Calculated properties

CuFeLa₂Mg₄ in Amm2 by r2SCAN => volume 23.5 Å³/atom
Bi₅La in Cmmm by r2SCAN+rVV10 => mean Bader basin volume (La) 24.2 Å³, mean Bader basin volume (Bi) 32.6 Å³
C₂Ca₅Se in Cm by r2SCAN => elastic constant (C46) -0.8 GPa
AgInGa2 in P21/m by r2SCAN => electrons per atom (filled shells, Ga 4s) 1.3, band centre from the Fermi level (filled shells, Ga 4s) -5.80 eV, electrons per atom (filled shells, Ga 4p) 2.0, band centre from the Fermi level (filled shells, Ga 4p) -3.60 eV
GeNPtSr₂ in P2₁/m by r2SCAN => wavelength (dip in reflectance) 440 nm, reflectance (dip in reflectance) 28 %
CuMnTe₄ in P2₁/c by r2SCAN+rVV10 => mean Bader charge (Cu) 0.31 e, mean Bader charge (Mn) 0.94 e, mean Bader charge (Te) -0.31 e
C7H4BrNO3 in P21/c by r2SCAN+rVV10 shifted to the HSE06 gap => refractive index at long wavelengths 1.87, electronic permittivity 3.48, refractive index at 589 nm 1.94, birefringence at long wavelengths 0.246, birefringence at 589 nm 0.280, Abbe number 16
PtSi₂Zr₂ in C2/m by r2SCAN => formation energy -1.09 eV/atom
BiInSn₂ in Fm-3m by r2SCAN+rVV10 => interband ε2 (3 eV) 8.0, interband ε2 (5 eV) 2.4
AsCa₆I₃P₂ in C2/m by r2SCAN+rVV10 => bulk over shear modulus 1.53, longitudinal sound speed 4.44 km/s, transverse sound speed 2.62 km/s, mean sound speed 2.91 km/s, Debye temperature 280 K, minimum lattice thermal conductivity 0.56 W/(m K)
Bi₂OS₂ in C2/m by r2SCAN shifted to the HSE06 gap + spin-orbit coupling => refractive index at long wavelengths 3.05, electronic permittivity 9.29, refractive index at 589 nm 3.54, birefringence at long wavelengths 0.238, birefringence at 589 nm 0.448, onset of direct absorption at 1 per μm 1.73 eV
C₁₆H₁₃Cl in P-1 by r2SCAN+rVV10 => formation energy 0.04 eV/atom
B₄NiY in I4/mmm by r2SCAN => bulk modulus 196 GPa
Bi₃Te in Pmm2 by r2SCAN+rVV10 => density 9.29 g/cm³
AuBiK₂ in Cmcm by r2SCAN+rVV10 => volume 34.2 Å³/atom
CsBi2Br7 in P-1 by r2SCAN+rVV10 shifted to the HSE06 gap => refractive index at long wavelengths 2.16, electronic permittivity 4.65, refractive index at 589 nm 2.27, birefringence at long wavelengths 0.031, birefringence at 589 nm 0.033, Abbe number 13
Sc₂Zn₃Zr in P4/mmm by r2SCAN => mean interband ε2 from 800 to 2500 nm 21
MgMoNa₂O₄ in P2/m by r2SCAN+U => electron mass (along b) 3.2 m_e, electron mass (along c) 4.4 m_e
FePt9Al2 in P4/mmm by r2SCAN => electrons per atom (filled shells, Fe 3d) 6.3, band centre from the Fermi level (filled shells, Fe 3d) -4.15 eV, electrons per atom (filled shells, Pt 5d) 9.0, band centre from the Fermi level (filled shells, Pt 5d) -3.65 eV, electrons per atom (filled shells, Al 3p) 2.1, band centre from the Fermi level (filled shells, Al 3p) -5.09 eV
VMnPd6 in P4/mmm by r2SCAN => elastic constant (C11) 217 GPa, elastic constant (C12) 146 GPa, elastic constant (C13) 146 GPa, elastic constant (C33) 215 GPa, elastic constant (C44) 101 GPa, elastic constant (C66) 104 GPa
Zn2InPN4 in Pmn21 by HSE06 => calculated least direct gap 2.83 eV, calculated band gap with spin-orbit coupling 2.81 eV
IrMn₂S₆ in P-1 by r2SCAN+rVV10 => largest spin moment within a sphere 2.95 μB
AcCeO₈Pa₂ in I-4m2 by r2SCAN => electrons per atom (filled shells, Ac 5f) 0.5, band centre from the valence band top (filled shells, Ac 5f) -4.59 eV, electrons per atom (filled shells, Pa 6d) 1.5, band centre from the valence band top (filled shells, Pa 6d) -6.09 eV, electrons per atom (filled shells, Pa 5f) 1.5, band centre from the valence band top (filled shells, Pa 5f) -4.54 eV
BiPuRb₂S₄ in P2/m by HSE06 => calculated least direct gap 2.53 eV